Within GGA-PBEsol, neutral Sc_Cu in ScZrCu₂ [P4/mmm] (32-atom cell) is found to have an average outward breathing displacement of the defect's nearest neighbours of 0.016 Å and a maximum atomic displacement in the host lattice of 0.146 Å.
Within r2SCAN meta-GGA, neutral V_N (next to 2 Ge and 1 Si) in GeSiN₂O [P1] (30-atom cell) is found to have an average outward breathing displacement of the defect's nearest neighbours of -0.106 Å and a maximum atomic displacement in the host lattice of 0.319 Å.
A neutral Si-on-Ge antisite in GeSi2 [P-3m1] (under +1% of biaxial strain in the (0001) plane ({111} on the underlying cubic axes), 24-atom cell) was studied in GGA-PBEsol, where its average outward breathing displacement of the defect's nearest neighbours equals -0.034 Å and its maximum atomic displacement in the host lattice equals 0.042 Å.
Within GGA-PBEsol, neutral Ga_In (site 2 of 2) in Sc₂In₂GaN₅ [R3m] (30-atom cell) is found to have an average outward breathing displacement of the defect's nearest neighbours of -0.097 Å and a maximum atomic displacement in the host lattice of 0.106 Å.
Neutral Zr_Hf in Hf₂ZrNbO₈ [Amm2] (24-atom cell) was studied in GGA-PBEsol, where its average outward breathing displacement of the defect's nearest neighbours equals 0.012 Å and its maximum atomic displacement in the host lattice equals 0.031 Å.
Within rev-vdW-DF2, a neutral S vacancy (next to 3 Pt) in Sn2PtS4Se2 [P-3m1] (36-atom cell) is found to have an average outward breathing displacement of the defect's nearest neighbours of 0.068 Å and a maximum atomic displacement in the host lattice of 0.114 Å.
Neutral Cd_Te (next to 1 Cd and 3 Zn) in CdZnTe₂ [R3m] (28-atom cell) was studied in GGA-PBE, where its average outward breathing displacement of the defect's nearest neighbours equals 0.118 Å and its maximum atomic displacement in the host lattice equals 0.440 Å.
Within GGA-PBEsol, neutral V_Ga (site 6 of 6) in Ga₆N₅As [P3m1] (36-atom cell) (remark: doubtful: the result may have an error that comes from the set-up or the analysis) is found to have an average outward breathing displacement of the defect's nearest neighbours of 0.047 Å.
Within GGA-PBE, neutral V_Ta in TaNb₂N₃ [P-6m2] (24-atom cell) is found to have an average outward breathing displacement of the defect's nearest neighbours of 0.085 Å and a maximum atomic displacement in the host lattice of 0.114 Å.
Within GGA-PBEsol, neutral V_As in Ga₃AlAsSb₃ [R3m] (32-atom cell) is found to have an average outward breathing displacement of the defect's nearest neighbours of -0.547 Å and a maximum atomic displacement in the host lattice of 2.107 Å.
A neutral S-on-Se antisite (next to 3 Nb) in NbSn2S4Se2 [P3m1] (36-atom cell) was studied in PBE+D3(BJ), where its average outward breathing displacement of the defect's nearest neighbours equals -0.051 Å and its maximum atomic displacement in the host lattice equals 0.055 Å.
Within GGA-PBE, neutral Co_Si (site 2 of 6) in Co₂PtNi₃Si₆ [Pm] (24-atom cell) is found to have an average outward breathing displacement of the defect's nearest neighbours of -0.015 Å and a maximum atomic displacement in the host lattice of 0.221 Å.
Neutral V_Zr in HfZrO₄ [Pc] (24-atom cell) was studied in GGA-PBEsol, where its average outward breathing displacement of the defect's nearest neighbours equals 0.244 Å and its maximum atomic displacement in the host lattice equals 0.860 Å.
Within r2SCAN meta-GGA, neutral Sb_S in CoSbS [P2₁3] (24-atom cell) is found to have an average outward breathing displacement of the defect's nearest neighbours of 0.117 Å and a maximum atomic displacement in the host lattice of 0.135 Å.
A neutral W vacancy in WTi3C4 [R-3m] (32-atom cell) was studied in GGA-PBEsol, where its average outward breathing displacement of the defect's nearest neighbours equals 0.022 Å and its maximum atomic displacement in the host lattice equals 0.053 Å.
Within GGA-PBE, neutral V_Li (4-fold site) in LiH₂N [C2] (32-atom cell) is found to have an average outward breathing displacement of the defect's nearest neighbours of 0.138 Å and a maximum atomic displacement in the host lattice of 0.483 Å.